Calculated properties

Calculations on B on Si's site next to N on O's site in α-quartz SiO2 (P3221) (charge +1, spin 1/2, about C1 symmetry, nucleus: O with 1 N at 1.33 Å and 1 Si at 1.75 Å, 1.33 Å from the atom with the most spin) with HSE06 yield an isotropic part of the ¹⁷O hyperfine tensor of -37.1 MHz, an anisotropic ¹⁷O hyperfine coupling constant b (A∥ = a + 2b) of -48.8 MHz, an eQV_zz/h at the ¹⁷O nucleus of -12.9 MHz, an asymmetry of the EFG tensor of 0.52, a Voronoi spin population of the atom of 0.263 electrons and a site-projected net spin of s character (PAW sphere) of 0.006 electrons. Calculations on an interstitial N atom neighboring an interstitial N atom in monoclinic HfO2 (charge +1, spin 1/2, about C1 symmetry, nucleus: O with 1 N at 1.38 Å and 3 Hf at 2.12 to 2.52 Å, 1.38 Å from the atom with the most spin) with PBEsol on HSE06 geometries (remark: this charge is never the stable one) yield an isotropic part of the ¹⁷O hyperfine tensor of -8.55 MHz, an anisotropic ¹⁷O hyperfine coupling constant b (A∥ = a + 2b) of -20.2 MHz, an eQV_zz/h at the ¹⁷O nucleus of -11.7 MHz and a Voronoi spin population of the atom of 0.113 electrons.